Simulation summary

## amorphous In-Ga-Zn oxide (In:Ga:Zn = 1:1:4), Zn atom (bonded to 4 O at 1.95 to 2.02 Å), defect-free, quenched sample 5
LAK on r²SCAN geometries results
remark: such values missed their lab check; a learned potential made the glass
quadrupole coupling C_Q of ⁶⁷Zn: -8.7 MHz

## cobalt aluminide in #221, bound Br–vacancy pair, with the vacancy on the Al site,
RPBE on rescaled r²SCAN geometries results
remark: not checked against measurements; run without spin, though r2SCAN would give the crystal moments; the small cell strains the interstitial, raising its energy
log10 of the vacancies per host atom needed to trap half of the Br (100 °C): -92.0
log10 of the vacancies per host atom needed to trap half of the Br (400 °C): -51.3
log10 of the vacancies per host atom needed to trap half of the Br (800 °C): -32.4

## *N2H4 → *NH2NH + *H on Ir(111) predosed with chlorine to 7.8 atoms nm⁻², supercell area of 1.03 nm²
harmonic transition-state theory on optB88-vdW//rev-vdW-DF2 results
remark: the same calculation in rev-vdW-DF2 missed its lab check on clean surfaces' barriers; the layer rearranges into a higher form than its reference, and a lower one may exist; the barrier may be too high, as the path starts above the reactants' lowest state; the search may have missed a lower arrangement of the layer
log10 of the forward rate constant in s⁻¹ (200 °C): -2.6
log10 of the forward rate constant in s⁻¹ (300 °C): 0.2
log10 of the forward rate constant in s⁻¹ (400 °C): 2.2

## reaction Mo(CH2CHCH2)Cp(CO)2* + O* → Mo(CH2CHCH2)(CO)2* + cyclo[CH(O)CHCHCHCH]* on Mo(110) precovered with 4.6 O per nm², supercell area of 1.75 nm²
optB88-vdW//rev-vdW-DF2 results
remark: the same calculation in rev-vdW-DF2 missed its lab check on clean surfaces' barriers; the barrier may be too low, as DFT didn't follow the whole path; DFT didn't follow the whole path
activation barrier from the separately adsorbed reactants: 3.60 eV

## tungsten disilicide in #139, C diffusing interstitially, at the top of the highest barrier on the 3D diffusion pathway, 4 Si and 4 W neighboring C
DFT (r2SCAN) results
vibrational energy ħω of C in the fixed host (lower of two modes across the path): 61 meV
vibrational energy ħω of C in the fixed host (higher of two modes across the path): 61 meV

## IGZO in #10, complex of Sn replacing Ga and a F interstitial (Sn$_{\mathrm{Ga}}$–F$_{\mathrm{i}}$), cation-ordered cell, M = 1 μB at charge +1, M = 0 μB at charge 0
HISS results
mass-weighted displacement ΔQ between the charge states (+1/0): 5.17 amu^½ Å
largest displacement of an atom between the charge states (+1/0): 0.61 Å

## BN in F-43m, S migration by the interstitial mechanism, path: the lowest for long-range travel, charge 0
DFT (r2SCAN) results
remark: a rival form or path lies close; not checked against measurements
migration barrier at a hydrostatic volume change of -1.5%: 4.824 eV
migration barrier at a hydrostatic volume change of +1.5%: 4.850 eV
migration barrier at -2% biaxial strain in the (001) plane in the most favourable orientation: 5.143 eV
migration barrier at +2% biaxial strain in the (001) plane in the most favourable orientation: 4.724 eV
migration barrier at -1% strain under uniaxial stress along [110] in the most favourable orientation: 4.761 eV
migration barrier at +1% strain under uniaxial stress along [110] in the most favourable orientation: 4.816 eV

## non-crystalline In-Ga oxide of metal composition In:Ga = 2:1, O atom (bonded to 2 In and 1 Ga; 3.80 Å from the defect) at interstitial H (charge -1; as H on metal; nearest metals In at 1.7 Å, Ga at 2.6 Å, In at 2.8 Å, In at 3.0 Å and In at 3.4 Å)
HSE06 on r²SCAN geometries results
remark: such values missed their lab check; a learned potential made the glass; usually not the lowest form at this charge; includes a lasting rearrangement of the glass
quadrupole coupling C_Q of ¹⁷O: 2.70 MHz

## tantalum-doped R3m InGaZnO$_{4}$ with a dopant concentration of 1.4×10²¹ cm⁻³ (11.1% of the zinc sites), crystal with Ga and Zn in separate layers, periodic array of neutral dopants, at the undoped r2SCAN lattice, second-lowest competing form, site symmetry m
DFT (r2SCAN) results
remark: not checked against measurements
energy relative to the preferred form with site symmetry m: 0.09 eV
mean nearest-neighbor distance of Ta: 1.961 Å
shortest nearest-neighbor distance of Ta: 1.882 Å
longest nearest-neighbor distance of Ta: 2.264 Å
displacement of Ta from the lattice site: 0.03 Å

## amorphous In-Ga-Zn-O (In:Ga:Zn = 3:1:1), O atom (bonded to 4 In; 3.07 Å from the defect) at an O vacancy holding one H (charge +1; as H on metal; the missing O was bonded to 2 In, 1 Ga and 1 Zn; nearest metals Ga at 1.8 Å, Zn at 2.3 Å, In at 2.6 Å, In at 2.9 Å and In at 3.1 Å)
DFT (r2SCAN) results
remark: not checked against measurements; a learned potential made the glass; without the cell's charged background, about 0.2 eV higher per unit of positive charge; with the core hole its sign may differ
initial-state O 1s binding-energy shift (relative to its element's mean in the defect-free film): 0.28 eV
initial-state O 1s binding-energy shift (relative to the same atom without the defect): 0.17 eV

## gas-phase abstraction Ta(N(CH$_{3}$)$_{2}$)5 + OH → Ta(CH$_{3}$NCH$_{2}$)(N(CH$_{3}$)$_{2}$)4 + H$_{2}$O
collision theory for hard spheres 5 Å across results
remark: not checked against measurements; no saddle was found, and the real rate may be far lower
log10 of an upper bound on the rate constant in cm³ molecule⁻¹ s⁻¹ (100 °C, high-pressure limit): -9.3
log10 of an upper bound on the rate constant in cm³ molecule⁻¹ s⁻¹ (200 °C, high-pressure limit): -9.2
log10 of an upper bound on the rate constant in cm³ molecule⁻¹ s⁻¹ (300 °C, high-pressure limit): -9.2
log10 of an upper bound on the rate constant in cm³ molecule⁻¹ s⁻¹ (400 °C, high-pressure limit): -9.1

## ordered Hf$_{0.5}$Zr$_{0.5}$O$_{2}$ in #7, complex of C replacing O and La replacing Zr (CO–LaZr), polar orthorhombic phase, Hf and Zr in alternate (001) planes, charge 0, spin 1/2, on the O site with 1 Hf and 2 Zr at a mean 2.11 Å, about C1 symmetry, nucleus: Zr with 7 O at 2.00 to 2.45 Å and 1 C at 2.18 Å, 2.18 Å from the atom with the most spin
r²SCAN on HSE06 geometries results
remark: the isotropic part is numerically unsure by about 3 MHz; the isotropic part lacks core polarization; in a test radical the isotropic part was over 25% off the all-electron value
isotropic ⁹¹Zr hyperfine coupling a: -7.90 MHz

## zinc-blende AlP in F-43m, interstitial O, charge -2
r²SCAN + T-matrix results
remark: not checked against measurements; the defect's scattering is probably a little low; a charged defect's resonance can depend on the cell's size
lowest resonant phonon-scattering frequency (sharp or broad, from the scattering phase shifts): 5.1 THz

## m-hafnium oxide, complex of Ba replacing Hf and a Cu interstitial (Ba$_{\mathrm{Hf}}$–Cu$_{\mathrm{i}}$), charge 0, spin 1/2, about C1 symmetry, nucleus: O with 1 Cu at 1.93 Å and 3 Hf at 2.11 to 2.22 Å, 1.93 Å from the atom with the most spin
r²SCAN on HSE06 geometries results
quadrupole coupling eQVzz/h of ¹⁷O: -3.39 MHz
net spin on the atom (in its Voronoi cell): 0.106 electrons

## amorphous In-Ga-Zn-O (In:Ga:Zn = 3:2:1), O atom (bonded to 3 In and 1 Ga; 2.99 Å from the defect) (the lower in coupling of 2 such) at an O vacancy (charge 0; the missing O was bonded to 3 In and 1 Ga; nearest metals In at 1.9 Å, In at 2.1 Å, In at 2.4 Å, Ga at 2.4 Å and Ga at 3.7 Å)
LAK on r²SCAN geometries results
remark: such values missed their lab check; a learned potential made the glass; it may ionize in a larger cell
quadrupole coupling C_Q of ¹⁷O: -1.96 MHz

## the reaction cyclo[CCCH2CCHCHCHCH]* → CH2CCHCHCHCHCC* on Al/Cu-terminated θ-CuAl2(101)
optB88-vdW//rev-vdW-DF2 results
remark: the same calculation in rev-vdW-DF2 missed its lab check
activation barrier from the adsorbed reactant: 1.08 eV